{"compound": "Mn₂Ga₂Ge", "space_group": "P3̄m1, No. 164", "method": "PBEsol+DMFT", "largest long-lived d-shell local moment in the paramagnetic state [μ_B]": 1.679, "maximum instantaneous local moment of a d shell [μ_B]": 2.479, "quasiparticle mass renormalisation": 3.825}
{"compound": "Zr2Ti2VN5", "space_group": "R3m", "system": "S substituting for N (next to 3 V and 3 Zr), 1 in 20", "method": "LDA", "remark": "doubtful: the cells may be in different spin or electronic states, so their differences needn't come from the stated change", "total spin moment ms of the cell [μ_B]": 0.001, "maximum local spin moment [μ_B]": 0.001}